First-principles data

With rev-vdW-DF2, we obtain for the reaction Al(C2H5)I* → AlI* + C2H5* on Al-terminated γ-TiAl(110) a r(Al···C) of the scissile bond in the transition structure of 2.64 angstrom, a rigid-slab imaginary frequency at the first-order saddle point, given as a positive number of 48 cm⁻¹, a q_Bader(ads) at the TS of -0.99 e and a zero-point vibrational energy correction to the forward reaction barrier of -0.02 eV. Calculations on the reaction Al(CH3)2Cl* → Al(CH3)Cl* + CH3* on Al-terminated θ-CuAl2(001) precovered with 15.7 Al per nm² (1.46 nm² of surface per periodic cell) with rev-vdW-DF2 yield a r(Al···C) of the scissile bond in the transition structure of 2.68 angstrom, a rigid-slab imaginary frequency at the first-order saddle point, given as a positive number of 80 cm⁻¹, a q_Bader(ads) at the TS of -1.17 e and a zero-point vibrational energy correction to the forward reaction barrier of -0.02 eV. Calculations on the reaction Al(C2H5)3Cl* + TaCl4* → Al(C2H5)2Cl* + Ta(C2H5)Cl4* on the Al-terminated Al3Ta(110) surface with rev-vdW-DF2 (remark: the surface itself rearranges) yield a r(Al···C) of the scissile bond in the transition structure of 2.26 angstrom, a d_TS(C-Ta), forming bond of 2.48 angstrom, a rigid-slab imaginary frequency at the first-order saddle point, given as a positive number of 275 cm⁻¹, a q_Bader(ads) at the TS of -2.59 e and a zero-point vibrational energy correction to the forward reaction barrier of 0.04 eV. With rev-vdW-DF2, we obtain for the reaction AlH(Cp)* → AlH* + (Cp)* on Al/Ni-terminated NiAl(110) (remark: the barrier may be too low, as DFT didn't follow the whole path) a r(Al···C) of the scissile bond in the transition structure of 3.08 angstrom, a rigid-slab imaginary frequency at the first-order saddle point, given as a positive number of 25 cm⁻¹, a q_Bader(ads) at the TS of -0.15 e and a zero-point vibrational energy correction to the forward reaction barrier of -0.10 eV. With rev-vdW-DF2, we obtain for decomposition of adsorbed Al(C2H5)F to adsorbed AlF and adsorbed C2H5 on Al/Ir-terminated IrAl(110) a r(Al···C) of the scissile bond in the transition structure of 2.62 angstrom, a rigid-slab imaginary frequency at the first-order saddle point, given as a positive number of 173 cm⁻¹, a q_Bader(ads) at the TS of 0.55 e and a zero-point vibrational energy correction to the forward reaction barrier of -0.06 eV. Calculations on the reaction AlH(EtCp)* → AlH* + (EtCp)* on Al-terminated RuAl(100) with rev-vdW-DF2 (remark: DFT didn't follow the whole path) yield a r(Al···C) of the scissile bond in the transition structure of 2.49 angstrom, a rigid-slab imaginary frequency at the first-order saddle point, given as a positive number of 55 cm⁻¹, a q_Bader(ads) at the TS of -0.97 e and a zero-point vibrational energy correction to the forward reaction barrier of -0.06 eV. Calculations on Al–ligand bond scission in adsorbed Al(CH3CH(CH2)CH3)3Cl yielding surface-bound Al(CH3CH(CH2)CH3)2Cl and CH3CH(CH2)CH3 fragments on Al/Co-terminated CoAl(110) with rev-vdW-DF2 (remark: an earlier saddle may be higher) yield a r(Al···C) of the scissile bond in the transition structure of 3.44 angstrom, a rigid-slab imaginary frequency at the first-order saddle point, given as a positive number of 18 cm⁻¹, a q_Bader(ads) at the TS of -0.63 e and a zero-point vibrational energy correction to the forward reaction barrier of 0.02 eV. Calculations on the reaction Al(C2H5)* + H* → Al* + C2H6* on Al-terminated Al3Ti(110) with rev-vdW-DF2 yield a r(Al···C) of the scissile bond in the transition structure of 2.22 angstrom, a d_TS(C-H), forming bond of 1.45 angstrom, a rigid-slab imaginary frequency at the first-order saddle point, given as a positive number of 1348 cm⁻¹, a q_Bader(ads) at the TS of -0.24 e and a zero-point vibrational energy correction to the forward reaction barrier of -0.03 eV.